Simulation summary

r2SCAN+rVV10 run on substrate-free ZrO2 film 6 cation layers thick, cut parallel to the (001) plane of the monoclinic P21/c crystal, 2×1 cell, bare, doped with 1 Sr for Zr and 1 O vacancy per 54 Å² cell, dopants in the middle layers (remark: not checked against measurements; the doped film is only metastable) finished: average effective coordination number (ECN) of strontium atoms = 6.5, ⟨d_bond⟩ of Sr = 2.461 Å, ⟨q_Bader⟩ of Sr = 1.60 e, separation of the closest Sr–V_O pair = 2.45 Å, mean bond-vector change far from the dopant atoms = 0.11 Å